Q: What does r²SCAN+rVV10 with HSE06 band edges give for cubic NbN (100) on top of tetragonal SrO2 (001) (remark: this method failed a lab check: a barrier's change between two metals on one substrate)?
A: The electron injection barrier is 1.99 eV and the hole injection barrier is 2.71 eV.

Task: estimate the r²SCAN with HSE06 band edges result for the Er–ZnS (001) interface (remark: this method failed a lab check: a barrier's change between two contacts on one III–V crystal; this method failed a lab check: a barrier's change between two nitrides or other such compounds on Si or Ge; 4f levels left out).
Answer: electron injection barrier 1.39 eV and hole injection barrier 1.97 eV

Q: What does r²SCAN+rVV10 with HSE06 band edges give for Fd-3m Ti2C(111) on Fm-3m ZrO2(111) (remark: this method failed a lab check: a barrier's change between two metals on one substrate)?
A: The electron injection barrier is 1.02 eV and the hole injection barrier is 3.98 eV.

Q: What does r²SCAN+rVV10 with HSE06 band edges give for RuAl (110) deposited on Sr-terminated SrZrO3 (101)?
A: The electron injection barrier is 1.75 eV.

Q: What does r²SCAN+rVV10 with HSE06 band edges give for cubic Cu (100) on top of cubic HoN (100) (remark: this method failed a lab check: a barrier's change between two metals on one substrate; 4f levels left out)?
A: The electron injection barrier is -0.178 eV and the hole injection barrier is 1.01 eV.

Q: What does r²SCAN+rVV10 with HSE06 band edges give for Sb (0001) deposited on CaCO3 (10−14)?
A: The electron injection barrier is 3.85 eV.

Task: estimate the r²SCAN+rVV10 with HSE06 band edges result for tetragonal Hf2Si (001) on top of cubic GeTe (100) (remark: this method failed a lab check: a barrier's change between two metals on one substrate).
Answer: electron injection barrier 0.321 eV and hole injection barrier -0.0397 eV

Task: estimate the r²SCAN+rVV10 with HSE06 band edges result for Fm-3m TiC(100) on P-3m1 CaMg2As2(0001), fit 2 (remark: this method failed a lab check: a barrier's change between two metals on one substrate).
Answer: electron injection barrier 1.05 eV and hole injection barrier 0.792 eV

Task: estimate the r²SCAN+rVV10 with HSE06 band edges result for cubic Pt (100) on top of tetragonal SrZnF4 (001) (remark: this method failed a lab check: a barrier's change between two metals on one substrate).
Answer: electron injection barrier 2.66 eV and hole injection barrier 5.00 eV

Task: estimate the r²SCAN+rVV10 with HSE06 band edges result for cubic Ag (111) on top of trigonal CaI2 (0001) (remark: this method failed a lab check: a barrier's change between two metals on one substrate).
Answer: electron injection barrier 1.09 eV and hole injection barrier 3.19 eV

Task: estimate the r²SCAN+rVV10 with HSE06 band edges result for Ir (111) deposited on MgWO4 (010).
Answer: electron injection barrier 1.21 eV

Q: What does r²SCAN+rVV10 with HSE06 band edges give for cubic Au (100) on top of hexagonal SrAs (10-10), lattice match 2 (remark: this method failed a lab check: a barrier's change between two metals on one substrate)?
A: The electron injection barrier is 0.0654 eV and the hole injection barrier is 0.506 eV.

Task: estimate the r²SCAN+rVV10 with HSE06 band edges result for cubic Al (111) on top of rhombohedral RbTbSe2 (0001) (remark: this method failed a lab check: a barrier's change between two metals on one substrate; 4f levels left out).
Answer: electron injection barrier 2.49 eV and hole injection barrier 0.0521 eV

Task: estimate the r²SCAN+rVV10 with HSE06 band edges result for cubic V3Sn (110) on top of monoclinic TiS3 (001) (remark: this method failed a lab check: a barrier's change between two metals on one substrate).
Answer: electron injection barrier 0.145 eV and hole injection barrier 0.941 eV

Task: estimate the r²SCAN+rVV10 with HSE06 band edges result for cubic Au (111) on top of orthorhombic FeAs2 (010) (remark: this method failed a lab check: a barrier's change between two metals on one substrate).
Answer: electron injection barrier 0.402 eV and hole injection barrier 0.921 eV

Task: estimate the r²SCAN+rVV10 with HSE06 band edges result for P6/mmm LaGa2(10-12) on I-42m Cu2ZnSiTe4(001) (remark: this method failed a lab check: a barrier's change between two metals on one substrate).
Answer: electron injection barrier 0.407 eV and hole injection barrier 0.472 eV

Task: estimate the r²SCAN with HSE06 band edges result for the PtSi–AlP (110) interface (remark: this method failed a lab check: a barrier's change between two contacts on one III–V crystal; this method failed a lab check: a barrier's change between two nitrides or other such compounds on Si or Ge).
Answer: electron injection barrier 0.893 eV and hole injection barrier 1.36 eV

Task: estimate the r²SCAN+rVV10 with HSE06 band edges result for hexagonal Er (0001) on top of orthorhombic Zn2SnO4 (101) [spinel (111)] (remark: this method failed a lab check: a barrier's change between two metals on one substrate; 4f levels left out).
Answer: electron injection barrier -0.229 eV and hole injection barrier 3.04 eV

Q: What does r²SCAN+rVV10 with HSE06 band edges give for P-3m1 TiSe2(0001) on F-43m CdS(110) (remark: this method failed a lab check: a barrier's change between two metals on one substrate)?
A: The electron injection barrier is 0.891 eV and the hole injection barrier is 1.22 eV.

Q: What does r²SCAN+rVV10 with HSE06 band edges give for Ni (111) deposited on Zr-terminated SrZrO3 (101)?
A: The electron injection barrier is 2.37 eV.

Task: estimate the r²SCAN+rVV10 with HSE06 band edges result for cubic YSe (100) on top of hexagonal InGaO3 (11-20) (remark: this method failed a lab check: a barrier's change between two metals on one substrate).
Answer: electron injection barrier -0.482 eV and hole injection barrier 3.78 eV

Task: estimate the r²SCAN+rVV10 with HSE06 band edges result for cubic TiIr3 (110) on top of cubic CdF2 (110) (remark: this method failed a lab check: a barrier's change between two metals on one substrate).
Answer: electron injection barrier 1.53 eV and hole injection barrier 3.69 eV

Task: estimate the r²SCAN+rVV10 with HSE06 band edges result for tetragonal PdHg (101) on top of tetragonal TeO2 (101) (remark: this method failed a lab check: a barrier's change between two metals on one substrate).
Answer: electron injection barrier 1.49 eV and hole injection barrier 2.64 eV

Q: What does r²SCAN+rVV10 with HSE06 band edges give for Ag (111) deposited on Ti-terminated CaTiO3 (010)?
A: The electron injection barrier is 0.413 eV.